First-principles data

Crystal; Space group; System; Functional; Remark; Calculated band gap [eV]
MgAg4As2; R-3m, rhombohedral; -; HSE; -; 0.00
LaCuGe; P-6m2; +0.75% biaxial strain in the (0001) plane; GGA-PBEsol; -; 0.00
AgAl4; R-3m; -; HISS; -; 0.00
CrPd6Au2; C2/m, monoclinic; -; HSE12s; not the ground state; 0.00
Li3AgH4Se4; P2, monoclinic; at the lattice parameters of NaLi3H4Se4; HSE; -; 3.31
Sn4TeS7; P3m1, trigonal; -; GW (G0W0@r²SCAN); -; 1.66
Ta3VMn4Co8; Pm-3m; -; rMS-RPBEl; -; 0.00
In3GaS4; Cm, monoclinic; -; TPSSh; -; 1.58
K2CaPbBr6; Fm-3m, cubic; -; DFT-LDA; -; 3.48
Hf3ZrO8; P-4m2; on the lattice of Hf3TiO8; HSE; -; 6.16
NaHg2LaP2; P-3m1, trigonal; -; M06-SX; -; 0.00
CuBSSe; Cc; at 16 GPa; M05-2X; -; 4.46
Mn6GaGe; P4/mmm, tetragonal; (100) in-plane biaxial strain of +2%; GGA-PBEsol; -; 0.00
MnLa2C2; I4/mmm, tetragonal; -; PBEsol+DMFT; -; 0.00
TiMn4In; F-43m, cubic; -; r²SCAN; doubtful; 0.00
RbKMg2BiSb; Aem2, orthorhombic; -; B1WC; -; 1.42